We ran r2SCAN on tetragonal ZnFe2MnC [P4/mmm, tetragonal] and found that its 2p orbital population per C atom (occupied states) is 3.6 and its centroid of the occupied C 2p PDOS (E_F = 0) is -5.19 eV. When orthorhombic In4AuRhY2 [Amm2, orthorhombic] is calculated with r2SCAN, the 5s orbital population per In atom (occupied states) is 1.1, the centroid of the occupied In 5s PDOS (E_F = 0) is -6.06 eV, the 5p orbital population per In atom (occupied states) is 2.3 and the centroid of the occupied In 5p PDOS (E_F = 0) is -2.94 eV. When tetragonal CrBaSe2 [P4/nmm, tetragonal] is calculated with r²SCAN+rVV10, the 5p orbital population per Ba atom (occupied states) is 6.0, the centroid of the occupied Ba 5p PDOS (E_F = 0) is -14.06 eV, the 3d orbital population per Cr atom (occupied states) is 4.9, the centroid of the occupied Cr 3d PDOS (E_F = 0) is -2.44 eV, the 4p orbital population per Se atom (occupied states) is 5.1 and the centroid of the occupied Se 4p PDOS (E_F = 0) is -3.54 eV. We ran r2SCAN on hexagonal SnAuLi [P6_3/mmc, hexagonal] and found that its 5d orbital population per Au atom (occupied states) is 9.6, its centroid of the occupied Au 5d PDOS (E_F = 0) is -5.22 eV, its 5s orbital population per Sn atom (occupied states) is 1.6, its centroid of the occupied Sn 5s PDOS (E_F = 0) is -7.60 eV, its 5p orbital population per Sn atom (occupied states) is 3.1 and its centroid of the occupied Sn 5p PDOS (E_F = 0) is -3.31 eV. When Y2AgP2O [C2/m] is calculated with r2SCAN, the 4d orbital population per Y atom (occupied states) is 1.7, the occupied Y 4d band centre relative to the VBM is -3.95 eV, the 4d orbital population per Ag atom (occupied states) is 9.7, the occupied Ag 4d band centre relative to the VBM is -5.40 eV, the 3p orbital population per P atom (occupied states) is 3.9 and the occupied P 3p band centre relative to the VBM is -3.21 eV. We ran r2SCAN on orthorhombic AlPtMgLa [Amm2, orthorhombic] and found that its 3p orbital population per Al atom (occupied states) is 2.4 and its centroid of the occupied Al 3p PDOS (E_F = 0) is -2.61 eV. We ran r2SCAN on tetragonal SnGaAu2Ca [P4/nmm, tetragonal] and found that its 5s orbital population per Sn atom (occupied states) is 1.6, its centroid of the occupied Sn 5s PDOS (E_F = 0) is -7.36 eV, its 5p orbital population per Sn atom (occupied states) is 2.9 and its centroid of the occupied Sn 5p PDOS (E_F = 0) is -3.46 eV. When triclinic C16H12N2NiO8S4 [P-1, triclinic] is calculated with r²SCAN+rVV10, the 2p orbital population per C atom (occupied states) is 2.3, the occupied C 2p band centre relative to the VBM is -6.42 eV, the 2p orbital population per O atom (occupied states) is 4.6, the occupied O 2p band centre relative to the VBM is -4.90 eV, the 3p orbital population per S atom (occupied states) is 4.3 and the occupied S 3p band centre relative to the VBM is -3.00 eV. When La2Rh3CuSi4 [P-4m2] is calculated with r2SCAN, the 5d orbital population per La atom (occupied states) is 2.2, the centroid of the occupied La 5d PDOS (E_F = 0) is -2.74 eV, the 4f orbital population per La atom (occupied states) is 0.2, the centroid of the occupied La 4f PDOS (E_F = 0) is -1.98 eV, the 4d orbital population per Rh atom (occupied states) is 8.4 and the centroid of the occupied Rh 4d PDOS (E_F = 0) is -2.91 eV. When tetragonal Al3CuSr [I4mm, tetragonal] is calculated with r2SCAN, the 3d orbital population per Cu atom (occupied states) is 9.7, the centroid of the occupied Cu 3d PDOS (E_F = 0) is -3.39 eV, the 3p orbital population per Al atom (occupied states) is 2.4 and the centroid of the occupied Al 3p PDOS (E_F = 0) is -2.68 eV. When rhombohedral CrAlBi2O6 [R3, rhombohedral] is calculated with r²SCAN+U, the 6s orbital population per Bi atom (occupied states) is 1.8, the occupied Bi 6s band centre relative to the VBM is -8.75 eV, the 6p orbital population per Bi atom (occupied states) is 1.3, the occupied Bi 6p band centre relative to the VBM is -4.20 eV, the 3p orbital population per Al atom (occupied states) is 0.6 and the occupied Al 3p band centre relative to the VBM is -4.96 eV. We ran r2SCAN on orthorhombic AlRu2La2 [Cmce, orthorhombic] and found that its 3p orbital population per Al atom (occupied states) is 1.9 and its centroid of the occupied Al 3p PDOS (E_F = 0) is -2.52 eV.